According to PBEsol, Ga substituting for Ti (6-fold site) in TiO in P-62m (1 in 18) has a density of states within about 0.4 eV of the Fermi energy of 0.179 states/eV per atom.

According to PBEsol, an In-for-Ga substitution (8-fold site) in Co5Ga3 intermetallic in Cmmm (sublattice concentration 1/12) has a density of states within about 0.4 eV of the Fermi energy of 0.992 states/eV per atom, a spin polarisation near the Fermi level of -40.04 %, a net spin magnetic moment per cell of 17.21 Bohr magnetons and a maximum site-projected spin moment of 1.711 Bohr magnetons.

At the r2SCAN+D3(BJ) level, a neutral Te interstitial in Pt3V2Se5Te5 in P1 (supercell size: 30 atoms) shows a density of states within about 0.4 eV of the Fermi energy of 0.314 states/eV per atom, a spin polarisation near the Fermi level of 27.04 %, a net spin magnetic moment per cell of 4.783 Bohr magnetons and a maximum site-projected spin moment of 1.433 Bohr magnetons.

According to r2SCAN, a sheet of V2Te3 has a density of states within about 0.4 eV of the Fermi energy of 0.550 states/eV per atom.

According to rMS-RPBEl, a substitutional Ti dopant in palladium (sublattice concentration 1/27) has a density of states within about 0.4 eV of the Fermi energy of 1.392 states/eV per atom.

At the AM05 level, Pt7Ag2 intermetallic in P-31m shows a density of states within about 0.4 eV of the Fermi energy of 1.121 states/eV per atom.

According to r2SCAN+rVV10, Ni2Fe2Zr7HfAs4 in Cm has a density of states within about 0.4 eV of the Fermi energy of 0.712 states/eV per atom and an energy relative to the composition-weighted average of Zr4FeNiAs2 and Hf4FeNiAs2 in their Pm forms of -3.562 meV atom⁻¹.

At the vdW-DF-C09 level, the calcium gold silicide Ca3Au8Si3 in P-1 shows a density of states within about 0.4 eV of the Fermi energy of 0.356 states/eV per atom.

At the HSE06 level, Pt3In7 intermetallic in Im-3m shows a density of states within about 0.4 eV of the Fermi energy of 0.210 states/eV per atom.

According to PBEsol, Ni3Cu3Sn2 intermetallic in Pmmm has a density of states within about 0.4 eV of the Fermi energy of 0.522 states/eV per atom.

According to WC, the tantalum niobium carbide Ta4Nb3C7 in R-3m has a density of states within about 0.4 eV of the Fermi energy of 0.342 states/eV per atom.

According to PBEsol, NbCo4Cu intermetallic in F-43m has a density of states within about 0.4 eV of the Fermi energy of 1.251 states/eV per atom, a spin polarisation near the Fermi level of -45.80 % and a maximum site-projected spin moment of 0.795 Bohr magnetons.

According to BEEF-vdW, TaFePt14 in P4/mmm has a density of states within about 0.4 eV of the Fermi energy of 1.052 states/eV per atom, a spin polarisation near the Fermi level of -4.67 % and a maximum site-projected spin moment of 3.243 Bohr magnetons.

At the r2SCAN level, V3Ni2 intermetallic in Fmmm shows a density of states within about 0.4 eV of the Fermi energy of 0.901 states/eV per atom.

According to LDA, an Au-for-Ag substitution (next to 8 Ag and 4 Cu) in Ag4Cu intermetallic in I4/mmm (sublattice concentration 1/20) has a density of states within about 0.4 eV of the Fermi energy of 0.262 states/eV per atom.

According to PBEsol, Ni3PdPt4Bi8 intermetallic in P-3m1 has a density of states within about 0.4 eV of the Fermi energy of 0.538 states/eV per atom and an energy relative to the composition-weighted average of NiPtBi2 and PdPtBi2 in their P-3m1 forms of 7.464 meV atom⁻¹.

At the PBEsol level, a neutral missing P atom (site 2 of 3) in La6P5S in C2/m (supercell size: 36 atoms) shows a density of states within about 0.4 eV of the Fermi energy of 0.347 states/eV per atom.

At the GAM level, a Bi-for-Nb substitution in NbSi4C5 in P3m1 (sublattice concentration 1/7) shows a density of states within about 0.4 eV of the Fermi energy of 0.196 states/eV per atom.

According to HSE06, SnPt7Al4 intermetallic in Cm (near configuration) has a density of states within about 0.4 eV of the Fermi energy of 0.245 states/eV per atom.

According to PBEsol, Co5Pt3Ge4 in Pm has a density of states within about 0.4 eV of the Fermi energy of 0.762 states/eV per atom, a spin polarisation near the Fermi level of -36.18 % and a maximum site-projected spin moment of 0.960 Bohr magnetons.

According to MS2, spinel Rh2FeS4 has a density of states within about 0.4 eV of the Fermi energy of 0.625 states/eV per atom.

According to r2SCAN, a neutral missing In atom (next to 12 Cu and 4 In) in HfCu8In3 intermetallic in P3m1 (supercell size: 36 atoms) has a density of states within about 0.4 eV of the Fermi energy of 0.282 states/eV per atom.

At the rev-vdW-DF2 level, an In-for-Nb substitution in δ′-niobium(III) nitride in P63/mmc (sublattice concentration 1/18) shows a density of states within about 0.4 eV of the Fermi energy of 0.273 states/eV per atom.

According to HSE06, HfNi4Al3 intermetallic in R-3m has a density of states within about 0.4 eV of the Fermi energy of 0.377 states/eV per atom.

According to r2SCAN+SOC, a Zn-for-In substitution in Heusler InAu2Hf (sublattice concentration 1/8) has a density of states within about 0.4 eV of the Fermi energy of 0.270 states/eV per atom.

According to r2SCAN, neutral antisite Co on the W sublattice in WCo2Ni intermetallic in I-4m2 (supercell size: 36 atoms) has a density of states within about 0.4 eV of the Fermi energy of 0.691 states/eV per atom, a spin polarisation near the Fermi level of -16.07 %, a net spin magnetic moment per cell of 24.45 Bohr magnetons and a maximum site-projected spin moment of 2.174 Bohr magnetons.

According to HSE06, a Mo-for-Mg substitution (11-fold site) in magnesium silicide Mg9Si5 in P63/m (sublattice concentration 1/18) has a density of states within about 0.4 eV of the Fermi energy of 0.181 states/eV per atom.

According to r2SCAN+SOC, a neutral Sn-on-Ti antisite (next to 2 Sn and 10 Ti) in Ti8Sn in I4/mmm (27-atom cell) has a density of states within about 0.4 eV of the Fermi energy of 1.142 states/eV per atom.

At the r2SCAN level, a Cd-for-Au substitution (next to 7 Al) in CoAu3Al6 intermetallic in P3m1 (sublattice concentration 1/12) shows a density of states within about 0.4 eV of the Fermi energy of 0.236 states/eV per atom.

According to PBEsol, a C-for-Ge substitution (next to 2 Ge and 2 Sn) in Sn5Ge5Si2 in Pm (sublattice concentration 1/10) has a density of states within about 0.4 eV of the Fermi energy of 0.154 states/eV per atom.

At the vdW-DF-C09 level, the strontium gold nitride SrAuN in P4/nmm shows a density of states within about 0.4 eV of the Fermi energy of 0.729 states/eV per atom.

At the r2SCAN level, an Au-for-Cu substitution in NiCu2Al3 intermetallic in P4/mmm (sublattice concentration 1/8) shows a density of states within about 0.4 eV of the Fermi energy of 0.220 states/eV per atom.